DFT results

Crystal  Symmetry  System  Method  Remark  Result
Ir(211) slab with a CHC adsorbate layer  -  1.09 nm² cell  RPBE//rev-vdW-DF2  -  mean reaction energy per adsorbate for forming the adlayer from CH4(g) and H2(g), at 8.2 nm⁻² 3.35 eV; mean reaction energy per adsorbate for forming the adlayer from CH4(g) and H2(g), at 9.1 nm⁻² 3.49 eV
beta-Si3N4  P63/m  Mg on Si's site next to P on Si's site, charge -1, C1 symmetry, local vibrational mode: the 2nd highest of 4 found about its light atoms, mostly of atoms other than the defect's P  HSE06 at r²SCAN's lattice  further local modes may be missing  harmonic wavenumber 1203 1/cm
amorphous indium gallium zinc oxide with an atomic ratio of In:Ga:Zn = 1:3:6  -  O atom (bonded to 1 Ga and 3 Zn; 3.05 Å from the defect) at an O vacancy holding one H (charge +1; as H on metal; the missing O was bonded to 1 In and 2 Zn; nearest metals Zn at 1.9 Å, In at 2.1 Å, Zn at 2.4 Å, Zn at 3.0 Å and Zn at 3.0 Å)  LAK on r²SCAN geometries  such values missed their lab check; a learned potential made the glass  nuclear quadrupole coupling constant C_Q of ¹⁷O -0.58 MHz
single Ag adatom on freestanding monolayer graphene with a divacancy edged by 4 alternating N and O dopants  -  -  rev-vdW-DF2 on r²SCAN+rVV10 geometries  the same calculation in r2SCAN+rVV10 missed its lab check  −ΔE_ads at the most stable site, relative to the free atom 1.03 eV; saddle-point energy for permeation relative to the free atom 0.22 eV; most favourable site energy, adatom on the perfect sheet taken as zero -0.86 eV; ΔE_TS for passing through the sheet (ref. adatom on pristine sheet) 0.38 eV
the Ti adatom on Al-terminated D022 Al3Ti(101)  -  ideal cut, lowest-energy termination  GGA-PBEsol  not checked against measurements; its lowest form is Ti on Al's site plus Al adatom; may include the magnetism of the slab's underside; uses lower magnetic states in which it wasn't relaxed  E_f,eff (300 °C, stoichiometric bulk reference) 1.50 eV
Fe_S defect in a free-standing 2H-WS2 monolayer  -  -  dielectric-dependent range-separated hybrid r²SCAN  -  q at E_F = E_VBM + E_g/2 0.00 e; upper end of the range of stable charges 1 e; q_min (stable charge states) -1 e
O-site vacancy in 1:5 Ga:Zn amorphous oxide (cation atomic ratio)  -  150-atom sample no. 2  r²SCAN  a learned potential made the glass; not checked against measurements; the RPA puts such levels lower in energy; corrected for the glass's own relaxation  depth of the thermodynamic transition level ε(+2/0) below the CBM, using the most stable site for each charge -0.18 eV
amorphous InGaZnO4 (cooled at 270 K/ps)  -  Zn atom (neighbours O at 1.90, 2.04 and 2.12 Å; H at 1.66 Å; nearest metal Ga at 2.79 Å; 1.66 Å from the defect) at an O vacancy holding one H (charge +1; as H on metal; the missing O was bonded to 1 In and 3 Zn; nearest metals Zn at 1.9 Å, Zn at 1.9 Å, Zn at 2.3 Å, In at 2.4 Å and Ga at 3.6 Å)  LAK ΔSCF on r²SCAN geometries  not checked against measurements; a learned potential made the glass; without the cell's charged background, about 0.2 eV higher per unit of positive charge  Zn 2p binding energy relative to the average for zinc in the defect-free film 0.88 eV